Crystal; Space group; Theory; Result; measured
Bi2MnGaO6; P1; r²SCAN+U+rVV10; net magnetic moment μ 0.40 μB/atom; -
La5Pt2Pb; I4/mcm, No. 140; PBE; formation energy per atom -0.80 eV per atom; -
C3HS5Cl; P1; r2SCAN; formation energy per atom 0.13 eV per atom; -
TaVAl; Cmcm, No. 63; r2SCAN; volume per atom 15.4 Å³ per atom; -
LaEu2NiO6; P-1; the learned potential PET-OMATPES, at its own relaxed structure and not DFT's; "V (MLIP-relaxed) 13.70 Å³ per atom; MLIP formation energy of the MLIP-relaxed structure -2.764 eV per atom; distance to the convex hull for the structure optimised solely with a machine-learnt potential 76 meV atom⁻¹"; -
Tc2FeSi; Fm-3m; r2SCAN; volume per atom 12.8 Å³ per atom; -
Ni3MnO5; C2/m, No. 12; r²SCAN+U; calculated smallest direct band-gap energy E_g,dir 0.94 eV; -
KMnCl3; P6_322, No. 182; r²SCAN+U; formation energy per atom -1.88 eV per atom; KMnCl3 (phase not stated): formation enthalpy -223.4 kcal/mol (298 K, solution calorimetry)
NSF; P1, No. 1; r²SCAN+D4; ρ_calc 1.98 g/cm3; NSF (P-421c): density 2.326 g/cm³
otavite (CdCO3); -; HSE06; calculated electronic band gap 4.75 eV; -
Li2NiF5; P2/m, No. 10; r²SCAN+U; formation energy per atom -2.49 eV per atom; -
K2RuTaO6; P4/mmm; r2SCAN; formation energy per atom -2.14 eV per atom; -